Calculated properties

We ran transition-state theory on r²SCAN+rVV10 on the reaction Mo(PhEt)2 → C16H19Mo* + H* (by C-H scission, on the surface's metal atoms; Mo(PhEt)2 = bis(ethylbenzene)molybdenum) at a full inhibitor layer of bis(dimethylamino)dimethylsilane (bound by SiMe2(NMe2)2 → SiC4H12N* + C2H6N*; 1.1 per nm²), less one molecule per cell, on pristine (100) surface of TiN (supercell area 1.78 nm², p_gas = 10 Pa) (remark: not checked against measurements; from a constrained structure, not a true saddle; with estimated vibrations) and found that its log10 of the attempt frequency for reaction from the adsorbed state in s⁻¹ at 250 °C is 13.1 and its lg(k/s⁻¹) for the reaction starting from the adsorbed state, 250 °C is 3.7.